rev-vdW-DF2 predicts that trigonal Hf1 Pt1 S3 Te1 [P3m1, trigonal] (+4.5% uniaxial strain along [0001]) (remark: doubtful: the gap is so narrow that the bands may be inverted) has an electron effective mass of 0.61 m_e.